Rb5AuO2Se in P4/mmm by r2SCAN+rVV10 -> electron density-of-states effective mass 1.6 m₀, effective density of states in the conduction band at room temperature 5.1e+19 cm⁻³, energy distance from the lowest conduction band to the next 2.06 eV, hole effective mass m_h* 2.8 m₀, hole DOS effective mass 7.0 m₀, 300 K effective density of valence-band states N_V 4.6e+20 cm⁻³
tetragonal NaO4PrTi in P4/nmm by r2SCAN shifted to the HSE06 gap -> refractive index in the long-wavelength limit 2.00, high-frequency relative permittivity 4.00, real part of the complex refractive index at 589 nm 2.04, long-wavelength Δn 0.061, birefringence value (Δn) at λ = 589 nm 0.060, Abbe value 33
cubic LaPd4Sn12 in Im-3 by r²SCAN -> orbital-resolved DOS at E_F for La 5d (eV⁻¹ per La atom) 0.45, orbital-resolved DOS at E_F for La 4f (eV⁻¹ per La atom) 0.27, orbital-resolved DOS at E_F for Pd 4d (eV⁻¹ per Pd atom) 0.089, orbital-resolved DOS at E_F for Sn 5s (eV⁻¹ per Sn atom) 0.049, orbital-resolved DOS at E_F for Sn 5p (eV⁻¹ per Sn atom) 0.49
orthorhombic SbSnV6 in Amm2 by r²SCAN -> net magnetization 0.03 μ_B/atom
Hg2NiF8 in C2/m by r2SCAN+U+rVV10 -> mean atomic volume 12.8 Å^3/atom
rhombohedral Te4W3 in R-3 by r2SCAN+rVV10 -> formation enthalpy -0.06 eV per atom
NbVCTe2 in P3m1 by r2SCAN+rVV10 -> DOS at E_F with SOC 0.23 per eV per atom
triclinic C10H2F4O2S in P-1 by r2SCAN+rVV10 -> distance between the nearest carbon and hydrogen atoms 1.08 Å, distance between the nearest carbon and fluorine atoms 1.33 Å, nearest-neighbour C–C distance 1.36 Å, distance between the nearest carbon and oxygen atoms 1.37 Å, distance between the nearest carbon and sulfur atoms 1.71 Å
orthorhombic ordered Mg0.5Zn0.5F2 in Pnc2 by r2SCAN shifted to the HSE06 gap -> refractive index in the long-wavelength limit 1.44, high-frequency relative permittivity 2.08, real part of the complex refractive index at 589 nm 1.45, long-wavelength Δn 0.011, birefringence value (Δn) at λ = 589 nm 0.012, Abbe value 110 [experimental value: Mg0.5Zn0.5F2 (phase not stated): refractive index = 1.41 (single crystal, at 589 nm, along c)]
CsYP4O12 in P21/c by r²SCAN -> average Cs Bader charge 0.91 e, average Y Bader charge 2.41 e, average P Bader charge 3.87 e, average O Bader charge -1.57 e
tetragonal CuFeTi4 in P4/mmm by r²SCAN -> imaginary part of the dielectric constant due to interband transitions at 0.5 eV 59, imaginary part of the dielectric constant due to interband transitions at 0.75 eV 37, imaginary part of the dielectric constant due to interband transitions at 1 eV 35, imaginary part of the dielectric constant due to interband transitions at 1.25 eV 39, imaginary part of the dielectric constant due to interband transitions at 1.5 eV 28, imaginary part of the dielectric constant due to interband transitions at 2 eV 32
monoclinic Ag2As2KRb3 in Pm by r2SCAN+rVV10 -> formation enthalpy -0.47 eV per atom
monoclinic Cl8Li2Pb3 in C2/m by r2SCAN + SOC -> valence-band spin splitting 0.00 meV, linear-in-k valence-band spin-splitting parameter 0.00 eV Å, conduction-band spin splitting 0.00 meV, SOC-induced spin-splitting parameter α (conduction band) 0.00 eV Å
rhombohedral K6O6Pu in R-3 by r²SCAN -> mean atomic volume 18.7 Å^3/atom
monoclinic AgF8Zn3 in Cm by r²SCAN -> spontaneous magnetization 0.073 T
trigonal HfO8W2 in P-3m1 by r2SCAN+rVV10 -> Hf 5d orbital occupancy per atom 1.6, centre of gravity of the occupied Hf 5d states with respect to the top of the valence band -3.28 eV, W 5d orbital occupancy per atom 3.1, centre of gravity of the occupied W 5d states with respect to the top of the valence band -3.48 eV, O 2p orbital occupancy per atom 4.8, centre of gravity of the occupied O 2p states with respect to the top of the valence band -1.96 eV
orthorhombic AgS4YZr in Imma by r2SCAN shifted to the HSE06 gap -> refractive index in the long-wavelength limit 2.66, high-frequency relative permittivity 7.08, real part of the complex refractive index at 589 nm 2.98, long-wavelength Δn 0.056, birefringence value (Δn) at λ = 589 nm 0.026, photon energy at which the direct absorption coefficient reaches 1 μm⁻¹ 1.73 eV
cubic CrO12Sr4Ta3 in Im-3m by r2SCAN+U -> D(E_F) 0.18 per eV per atom
cubic CoInPtZr in F-43m by r²SCAN -> calculated band-gap energy 0.00 eV
orthorhombic As2HfTe2Zr in Imm2 by r²SCAN -> orbital-resolved DOS at E_F for Hf 5d (eV⁻¹ per Hf atom) 0.13, orbital-resolved DOS at E_F for Zr 4d (eV⁻¹ per Zr atom) 0.15, orbital-resolved DOS at E_F for As 4s (eV⁻¹ per As atom) 0.001, orbital-resolved DOS at E_F for As 4p (eV⁻¹ per As atom) 0.096, orbital-resolved DOS at E_F for Te 5s (eV⁻¹ per Te atom) 0.002, orbital-resolved DOS at E_F for Te 5p (eV⁻¹ per Te atom) 0.12
orthorhombic Mg2N3Pu in Pnma by HSE06 -> calculated band-gap energy 2.26 eV
orthorhombic O8PaPuZn2 in Cmmm by r2SCAN shifted to the HSE06 gap -> calculated optical absorption onset relative to E_g 0.21 eV, photon energy at which the direct absorption coefficient reaches 10 μm⁻¹ 2.99 eV, α_dir(589 nm) 0.00 per μm, maximum theoretical PV efficiency for a 0.5-micrometer-thick absorber (direct absorption only) 14.2 %
Dy4Rh7Ge6 in Im-3m by r²SCAN -> D(E_F) 0.52 per eV per atom
hexagonal SeZn in P63mc by r²SCAN -> hole effective mass in the ab plane 0.95 m₀, m_h* along c 1.2 m₀ [experimental value: SeZn (phase not stated): hole mass = 0.6 m_e (300 K, zincblende and wurtzite not distinguished); SeZn (zincblende, F-43m): hole mass = 0.6 m_e (300 K)]